First-principles data

Within r2SCAN meta-GGA, Cr$_{23}$C$_6$ [Fm$\bar{3}$m, no. 225] (remark: the magnetic order is undecided) is found to have a highest magnetic moment on any atom of 2.40 μ_B, a μ_0M_s of 0.06 T and an abs(P(E$_F$)) of 7 %.
Within r2SCAN+rVV10, BaSbTe3 [P212121] is found to have a lowest optic-mode frequency ω$_{opt}$,min of 24 cm-1 and a maximum zone-center phonon frequency with LO-TO splitting of 165 cm-1.
CaRuO4 [P-1] was studied in r2SCAN meta-GGA, where its D$_{calc}$ equals 4.45 g cm⁻³, its formation energy with respect to competing phases equals 14 meV/atom and its cohesive energy (E$_{coh}$) equals 5.10 eV per atom.
the Tl$_2$In (131) surface [Cmmm, no. 65] was studied in r2SCAN meta-GGA, where its surface energy equals 0.3 J/m².